AlBiS2 in R-3m, (11-20) surface, 8.7 Å film by DFT-r2SCAN → calculated band gap 0.00 eV
Sc$_{2}$Au$_{2}$Zn$_{3}$, (100)-oriented film, approximately 9 Å thick, indexed in the unit cell of the ordered structure by DFT-r2SCAN → work function 3.75 eV